Simulation summary

[rev-vdW-DF2] otherwise H-passivated Si(001)-(2×1) surface, band of the symmetric stretch of H bonded to B and Si (mixed with the antisymmetric stretch of H bonded to B and Si; one mode per cell) at the reacting site after the step B2H6(g) → BH3* + BH3(g) (at the two atoms of one dimer (bare Si and bare Si)), 2.4 nm² cell (remark: the product may have lower forms): vibrational frequency in the harmonic approximation = 1657 cm^-1
[PBEsol at r²SCAN's lattice] α-quartz SiO2, complex of C replacing Si and P replacing Si, charge +1, C1 symmetry, local vibrational mode: the 3rd highest of 4, mainly a stretch of O-P (remark: its lab check passed, but had no case like this): vibrational frequency in the harmonic approximation = 1271 cm^-1